{"compound": "fluorinated m-HfO₂(001) with 7.6 bridging F/nm²", "system": "surface Hf atom (bonded to 4 O, 2 F and H; 1.1 Å below the adsorbate-free surface's top heavy atom) beside intact adsorbed GeH4, adsorption density 0.95 nm⁻²", "method": "PBEsol ΔSCF on r2SCAN+rVV10 geometries", "remark": "its lab check passed, but had no case like this; one of several forms of this termination; the surface is metastable, as it has a lower form; less sure for a transition metal in a compound", "Hf 4f7/2 chemical shift referenced to the substrate's own Hf 4f7/2 line [eV]": 0.12}